Computed values

| Compound | Symmetry | Method | E_onset (α = 10 μm⁻¹) [eV] | R(589 nm) [%] | Index of refraction at 589 nm | Index of refraction at 193 nm | k at 193 nm |
|---|---|---|---|---|---|---|---|
| Cs2NiBrCl5 | I4mm, #107 | r2SCAN | 1.387 | 7.080 | 1.344 | 1.747 | 0.001 |